Task: estimate the HSEsol result for the (110) surface of CuSbTe (Pnma) (8.2 Å film).
Answer: E_vac − E_VBM 5.26 eV

Task: estimate the r2SCAN+rVV10 result for cubic MgHfNi4 (F-43m, #216).
Answer: N(E) within ~0.4 eV of EF 0.720 states/eV per atom

Q: What does r2SCAN+rVV10 give for a sheet of Ge2S3Te?
A: The computed band gap is 0.00 eV.

Task: estimate the r²SCAN result for the (100) face of monoclinic La2Rh2In3 (C2/m, #12) (film thickness 9.4 Å).
Answer: γ_surf 0.93 J m-2